Simulation summary

Mn<sub>2</sub>SnAl (P4/mmm) / RPA@PBEsol (remark: doubtful: it includes the strain energy of another functional's geometry) / E<sub>form</sub> 0.04 eV per atom
Nb2VMo (P4/mmm) / RPA@r²SCAN (remark: doubtful: it includes the strain energy of another functional's geometry) / E<sub>form</sub> -0.04 eV per atom
LaZnGe (P6<sub>3</sub>/mmc) / PBEsol / E<sub>form</sub> -0.71 eV per atom
Ti<sub>2</sub>TaNbNi<sub>2</sub>Ge<sub>10</sub> (I4/mmm) / optB86b-vdW (remark: doubtful: it includes the strain energy of another functional's geometry) / E<sub>form</sub> -0.07 eV per atom
BaBiCuTe<sub>3</sub> (Cmcm) / PBEsol / E<sub>form</sub> -0.68 eV per atom
In<sub>2</sub>Tl<sub>2</sub>Al<sub>3</sub>Sb<sub>7</sub> (R3m) / r2SCAN / E<sub>form</sub> -0.13 eV per atom
GdNi2P2 (I4/mmm) / HSE06 (remark: doubtful: it includes the strain energy of another functional's geometry) / E<sub>form</sub> -1.10 eV per atom
ZrSiC2 (Pmc21) / LAK (remark: doubtful: it includes the strain energy of another functional's geometry) / E<sub>form</sub> -0.20 eV per atom
SmPt2Zn2 (P4/mmm) / r2SCAN / E<sub>form</sub> -0.79 eV per atom
YAgSSe (P2<sub>1</sub>) / HSE06 / E<sub>form</sub> -1.48 eV per atom
Ti4FeAl2O (P-3m1) / LDA (remark: doubtful: it includes the strain energy of another functional's geometry) / E<sub>form</sub> -0.99 eV per atom
KCa<sub>2</sub>BiO<sub>5</sub> (Immm) / PBEsol / E<sub>form</sub> -1.98 eV per atom
Ca6SO2I6 (P-31m) / HSE06+D3(BJ) / E<sub>form</sub> -2.27 eV per atom
Mg<sub>2</sub>Sc<sub>2</sub>Hf (I4/mmm) / PET-MAD-S 1.6 (machine-learned potential) / E<sub>form</sub> -0.01 eV per atom
Ba2GeS8Sr2Ti (No. 6) / MS1 (remark: doubtful: it includes the strain energy of another functional's geometry) / E<sub>form</sub> -1.77 eV per atom
SrCuSn (P6<sub>3</sub>/mmc) / PBEsol / E<sub>form</sub> -0.40 eV per atom
Hf3TiBi2As2 (P-3m1), P-3m1 order with 0% unlike pairs / vdW-DF3-opt1 (remark: doubtful: it includes the strain energy of another functional's geometry) / E<sub>form</sub> -0.66 eV per atom
MgAl<sub>2</sub>SnO<sub>6</sub> (R3) / r2SCAN / E<sub>form</sub> -2.82 eV per atom
Co<sub>4</sub>Ge (C2/c), FM state / HSE06 (remark: doubtful: it includes the strain energy of another functional's geometry) / E<sub>form</sub> -0.03 eV per atom
BaCa<sub>6</sub> (R-3) / PBEsol / E<sub>form</sub> 0.02 eV per atom
Ti<sub>5</sub>S<sub>4</sub>Se<sub>6</sub> (C2/m), ordered C2/m structure with 23% unlike-atom pairs / rev-vdW-DF2 / E<sub>form</sub> -1.28 eV per atom
V<sub>4</sub>FeIr<sub>5</sub> (P4/mmm) / LDA (remark: doubtful: it includes the strain energy of another functional's geometry) / E<sub>form</sub> -0.38 eV per atom
AgNCO (Cm) / r2SCAN (remark: doubtful: it includes the strain energy of another functional's geometry) / E<sub>form</sub> 0.36 eV per atom
nickel monosilicide (Pmmn) / PBEsol / E<sub>form</sub> -0.55 eV per atom; vs experiment: NiSi (Pnma): formation enthalpy -85.3 kJ/mol (298 K)